Simulation summary

PBEsol predicts that polar orthorhombic (Pca21) ZrO₂ with Ge on 6.25% of the cation sites ((001) film at +2% biaxial strain, one quasi-random Zr30Ge2O64 cell, uniform polarization reversal with the polar and spacer layers swapping roles) (remark: not checked against measurements) has a switching barrier of 1.1 meV per formula unit, an energy of the reversed state relative to the start, with the dopants left in place of 0.0 meV per formula unit and a spontaneous polarization (half the charge switched along c) of 36.2 μC/cm².

r2SCAN gives ZrO₂ (polar orthorhombic Pca2₁) doped with Sb on 12.5% of the cation sublattice and charge-balanced by vacancies on 3.12% of O sites (stress-free, one quasi-random Zr28Sb4O62 cell, uniform polarization reversal through the tetragonal structure) (remark: not checked against measurements; probably an upper bound) a switching barrier of 34.6 meV per formula unit.

LDA predicts that wurtzite AlN with 8.33% Zn and 4.17% Ta on the cation sublattice (stress-free, one quasi-random Al42Zn4Ta2N48 cell, lowest unconstrained path found for polarization reversal in 48 formula units) (remark: not checked against measurements) has a switching barrier of 88.0 meV per formula unit.

r2SCAN predicts that Hf₀.₅Zr₀.₅O₂ (polar orthorhombic Pca2₁) doped with Co on 6.25% of the cation sublattice and charge-balanced by vacancies on 3.12% of O sites (stress-free, one quasi-random Hf15Zr15Co2O62 cell, uniform polarization reversal with oxygen crossing the cation planes, through Pbcm) (remark: not checked against measurements) has a switching barrier of 166.1 meV per formula unit, an energy of the reversed state relative to the start, with the dopants left in place of 20.2 meV per formula unit and a spontaneous polarization (half the charge switched along c) of 70.1 μC/cm².

HSE06 on r2SCAN+rVV10 geometries predicts that HfO₂ (polar orthorhombic Pca2₁) doped with Ba on 3.12% of the cation sublattice and charge-balanced by vacancies on 1.56% of O sites ((001) film at 0% biaxial strain, one quasi-random Hf31BaO63 cell, uniform polarization reversal with oxygen crossing the cation planes, through Pbcm) (remark: not checked against measurements) has a switching barrier of 185.9 meV per formula unit.

r2SCAN+rVV10 predicts that boron-doped wurtzite AlN (16.7% of cation sites) with dopants only in alternate basal planes (stress-free, Al40B8N48 cell, uniform polarization reversal through the layered hexagonal structure) (remark: not checked against measurements) has a switching barrier of 316.3 meV per formula unit and an energy of the reversed state relative to the start, with the dopants left in place of -0.1 meV per formula unit.

r2SCAN+rVV10 gives wz-Zn₀.₆₇Mg₀.₃₃O with Ga and compensating vacancies on 12.5% and 6.25% of the cation lattice sites, respectively (stress-free, one quasi-random Zn23Mg16Ga6O48 cell, lowest unconstrained path found for polarization reversal in 48 formula units) (remark: not checked against measurements) a switching barrier of 17.7 meV per formula unit.

LDA predicts that polar orthorhombic (Pca21) ZrO2 with Ce on 6.25% of the cation sites ((001) film at -2% biaxial strain, one quasi-random Zr30Ce2O64 cell, uniform polarization reversal through the tetragonal structure) (remark: not checked against measurements) has a switching barrier of 25.2 meV per formula unit, an energy of the reversed state relative to the start, with the dopants left in place of 2.7 meV per formula unit and a spontaneous polarization (half the charge switched along c) of 57.9 μC/cm².